Compound & Case & Method & Remark & Result \\
\hline
bare β-Si3N4(0001) slab & etch step NF3(g) → 3 F (each on 1 Si) + N (on 1 N), with the surface's Si-N parted (NF3 breaking its N-F bond), supercell cross-section 1.50 nm² & HSE06-D3(BJ)//r2SCAN+rVV10 & the surface is metastable, as it has a lower form & calculated gap of the thin slab with its surface states (before the step) 3.77 eV; highest occupied level of the slab (before the step, relative to vacuum) -6.76 eV; lowest unoccupied level of the slab (before the step, relative to vacuum) -2.99 eV; calculated gap of the thin slab with its surface states (with the products adsorbed) 2.88 eV \\
Si(100)-(2×1), with one F on each dimer atom & etch step (*Si)2(*SiF)SiF + NH3(g) → (*Si)2(*SiF)Si(NH2) + HF(g) (NH3 replacing F), 1.18 nm² cell & HSE06-D3(BJ)//r2SCAN+rVV10 & its k-points omit Γ, so the gap may be too wide & calculated gap of the thin slab with its surface states (before the step) 1.88 eV; highest occupied level of the slab (before the step, relative to vacuum) -7.12 eV; lowest unoccupied level of the slab (before the step, relative to vacuum) -5.24 eV; calculated gap of the thin slab with its surface states (after the step, with any gaseous product gone) 1.89 eV; highest occupied level of the slab (after the step, with any gaseous product gone, relative to vacuum) -6.58 eV; lowest unoccupied level of the slab (after the step, with any gaseous product gone, relative to vacuum) -4.69 eV \\
a-SiO2 slab carrying 1.4 free OH per nm² of surface & etch step (*O)3Si(OH) + HF(g) → (*O)3SiF + H2O(g) (HF replacing OH), at the Si atom initially coordinated to four O atoms at 1.62, 1.63, 1.65 and 1.66 Å, breaking the 1.62 Å bond, 1.45 nm² supercell & HSE06-D3(BJ)//r2SCAN+rVV10 & one patch of a glass that a learned potential made; one site of one small amorphous model; the surface is metastable, as it has a lower form & calculated gap of the thin slab with its surface states (before the step) 6.90 eV; highest occupied level of the slab (before the step, relative to vacuum) -8.95 eV; lowest unoccupied level of the slab (before the step, relative to vacuum) -2.05 eV; calculated gap of the thin slab with its surface states (at the transition state) 6.92 eV; calculated gap of the thin slab with its surface states (after the step, with any gaseous product gone) 6.89 eV; highest occupied level of the slab (after the step, with any gaseous product gone, relative to vacuum) -8.98 eV \\